First-principles data

With a relaxation time of 10 fs in r²SCAN with spin-orbit coupling, we obtain for Cu₂ZnGeTe₄ (I4̄, no. 82) a maximum p-type power factor at 600 K (τ = 10 fs) of 12.7 μW/(cm K²).